Simulation summary

Compound, Symmetry, System, Functional, Remark, Result
the reaction ZrF4* + AlH3* → AlH3F* + ZrF3* on Al-terminated D023-ZrAl3(110), -, -, rev-vdW-DF2, this method puts whole depositions too far uphill, "reaction energy E_rxn, non-interacting separate adsorbates 0.94 eV"
"hydroxylated monoclinic ZrO2(-111), with 2.3 terminal OH, 2.3 bridging OH and 2.3 H2O per nm²", -, "C atom (in C2H5Zn; bonded to 2 H, C and Zn) of the adsorbed product of the step O-H* + ZnEt2 → O-ZnEt* + C2H6, coverage 0.75 per nm²", HSE06 ΔSCF on r2SCAN+rVV10 geometries, "its lab check passed, but had no case like this; the product may have lower forms", "C 1s core ionization energy (relative to the vacuum level of the surface with no adsorbate, calibrated using one experimental peak) 288.50 eV"
CoSi2 (cobalt disilicide), Fm-3m, "(111) cleavage with Ru replacing Co atoms at the fracture plane, fluorite-type structure, 2.05 Ru per nm² or 1 per 4 primitive cells of the plane, neutral cell, cut between atomic planes 1.53 Å apart, with Si outermost on both sides", r²SCAN, -, rigid decohesion energy at an opening of 0.25 Å 0.400 J m-2; rigid decohesion energy at an opening of 0.41 Å 0.855 J m-2; rigid decohesion energy at an opening of 0.45 Å 0.971 J m-2; rigid decohesion energy at an opening of 0.65 Å 1.533 J m-2; rigid decohesion energy at an opening of 0.9 Å 2.118 J m-2; rigid decohesion energy at an opening of 1.4 Å 2.835 J m-2
"SiO2(101) (α-cristobalite, 4.9 single silanols/nm²)", -, "reaction O-In(NMe2)2* + NH3 → O-In(NH2)(NMe2)* + HNMe2 (co-reactant's ligand exchange; following O-H* + In(NMe2)3 → O-In(NMe2)2* + HNMe2; the grafted In is bonded to one O and one OH of the surface), 1.63 nm² cell", RPBE//r2SCAN+rVV10, not checked against measurements; the starting surface has a lower form, "E_ads before reaction (negative = bound) -0.36 eV; final-state energy with the by-product desorbed, referenced to the isolated reactants 0.28 eV; energy of the separated products relative to the separated reactants for the best site identified -0.29 eV; ΔE (separated reactants → adsorbed products, before desorption) -0.47 eV; desorption energy E_des of the gaseous product 0.75 eV"